DFT results

According to PBEsol with the coupling to phonons, Sn2MoNb4Hf (P-4m2) has a Sommerfeld coefficient of 83.70 mJ/(mol K²).
According to r²SCAN+rVV10, Au2PtTe6 (P-31m) has a magnetic moment of 0.0 μB/atom.
At the r²SCAN level, Be2MgCl6 (C222) shows a density of 2.05 g cm⁻³, a decomposition energy (negative if stable) of 58 meV per atom and a cohesion energy of 3.66 eV/atom.
At the r²SCAN level, AlIn3HgMg5 (P4mm) shows a formation energy of -0.1 eV/atom.
According to r²SCAN with independent particles and HSE06's gap, where absorption reaches 1 per μm, Ta3Ca4NaS12 (I-42d) (remark: by direct transitions alone, 0.06 eV above the indirect gap) has a photon energy at which the absorption coefficient reaches 1 μm⁻¹ of 3.32 eV.
According to r²SCAN, RuYH3 (Pm-3m) has a formation energy of -0.5 eV/atom.
At the r²SCAN+rVV10 level, InSr2I4Br (I4/mcm) shows a density of 4.96 g cm⁻³, a decomposition energy (negative if stable) of 46 meV per atom and a cohesion energy of 3.37 eV/atom.
At the r²SCAN+rVV10 level, TlC2O2 (C2/m) shows a min. optical phonon freq. of 39 cm⁻¹, a highest phonon frequency at Γ with the non-analytical term correction of 1798 cm⁻¹, a total width Δω of the hyperbolic spectral ranges of 245 cm⁻¹ and an ω_min of the polar optical modes of 72 cm⁻¹.
According to r²SCAN, NaTl4 (P-3m1) has a magnetic moment of 0.0 μB/atom.
At the PBEsol level, LiPt2Zn (Fm-3m) shows a density of 14.61 g cm⁻³ and a density of states at the Fermi energy of 0.28 per eV per atom.
According to r²SCAN+D4, CuC4N3 (Pmn21) (remark: without LO-TO splitting) has a highest phonon wavenumber at q = 0 (without LO–TO splitting) of 2293 cm⁻¹.
According to r²SCAN, AcIrIn5 (P4/mmm) has a magnetic moment of 0.0 μB/atom.
According to HSE06, Al2MgSi2 (I-42d) has a calculated minimum direct band gap of 0.53 eV.
At the PBEsol level, Na2CaC2O6 (P1) shows a formation energy of -2.0 eV/atom.
At the r²SCAN+rVV10 level, sodium hexafluorophosphate (Fm-3m) shows a density of 2.44 g cm⁻³, a decomposition energy (negative if stable) of 20 meV per atom and a cohesion energy of 4.22 eV/atom. In experiments on it, the density is 2.505 g/cm³ (cubic).
According to r²SCAN+rVV10, TeSeO4 (P21) has a static dielectric constant ε0 of 27.
At the r²SCAN level, Zn5Lu2K3Ge5 (P-6m2) shows a ratio of the second-smallest to the smallest plasma frequency of 10.7.
According to r²SCAN+D4, Sb2OSeS (C2/m) has a density of 5.34 g cm⁻³ and a decomposition energy (negative if stable) of 3 meV per atom.
According to PBE, Ga2TiHf (P4/mmm) has a formation energy of -0.4 eV/atom.
At the r²SCAN+U level, Co3BiLi2O8 (R-3m) shows a bulk modulus K of 136 GPa.
According to r²SCAN+rVV10, Y2MgSe4 (P2/m) has a density of 4.79 g cm⁻³, a decomposition energy (negative if stable) of 46 meV per atom and a cohesion energy of 4.98 eV/atom.
At the r²SCAN level, Tc3Ge7 (Cmcm) (ISPIN = 1) shows a formation energy of -0.1 eV/atom.
According to r²SCAN, TaRh2Zn (Fm-3m) has a decomposition energy (negative if stable) of 50 meV per atom and a density of states at the Fermi energy of 0.67 per eV per atom.
At the r²SCAN level, defect chalcopyrite mercury indium selenide shows a hole effective mass in the heaviest direction of 0.81 mₑ, a splitting between the top two valence bands at the VBM of 0.00 eV, a smallest vertical gap to the next band up among states near the conduction band edge of 1.89 eV, a smallest energy separation to the next band among states near the valence band maximum of 0.00 eV, an energy of the lowest opposite-spin conduction state above the conduction band minimum of 0.00 eV and an energy separation between the VBM and the opposite-spin valence band edge of 0.00 eV.
According to r²SCAN, α-yttrium sulfide fluoride has a density of 4.78 g cm⁻³, a decomposition energy (negative if stable) of -17 meV per atom and a cohesion energy of 6.00 eV/atom. Experiment gives it a density of 4.79 g/cm³ (tetragonal PbFCl type, X-ray density).
According to r²SCAN, Co2YGe2 (I4/mmm) has a square root of the Fermi-surface average of v_F² of 4.44 10⁵ m/s and a plasma energy ratio max(ħω_p)/min(ħω_p) of 1.59.
According to r²SCAN, of the electrons alone, at long wavelengths, NaC4N3 (R-3c) has a refractive index of 1.631 and an optical anisotropy Δn of 0.282.
At the a learned potential level, Cu7Sb (P-6m2) (pair: Cu Sb) shows an energy change ΔE for the most favourable interchange of two atoms with a machine-learned force field of -0.28 eV and an energy above this structure of the most favorable alternative small-cell ordering from a machine-learned interatomic potential of -4 meV per atom.
At the r²SCAN level, PdLi4H2F2 (I4/mmm) shows a density of 3.60 g cm⁻³, a decomposition energy (negative if stable) of 28 meV per atom, a cohesion energy of 3.51 eV/atom and a density of states at the Fermi energy of 0.04 per eV per atom.
At the optB86b-vdW level, HgPb2Br6 (P-31m) shows a magnetic moment of 0.0 μB/atom.
At the r²SCAN+D3 level, LuHSe2 (Cmc2_1) shows a density of 5.64 g cm⁻³ and a decomposition energy (negative if stable) of 33 meV per atom.
At the PBE level, AlMg2 (P-62m) shows a density of 2.03 g cm⁻³, a decomposition energy (negative if stable) of 17 meV per atom, a cohesion energy of 2.14 eV/atom and a density of states at the Fermi energy of 0.41 per eV per atom.